{"compound": "double perovskite CoCa2TeO6", "method": "r2SCAN+U", "elastic modulus c46 [GPa]": 1.5}
{"compound": "Cu5Ni5La2", "space_group": "Pmmm", "method": "r²SCAN", "elastic modulus c11 [GPa]": 239, "elastic modulus c12 [GPa]": 86.0, "elastic modulus c13 [GPa]": 89.3, "elastic modulus c22 [GPa]": 184, "elastic modulus c23 [GPa]": 101, "elastic modulus c33 [GPa]": 194}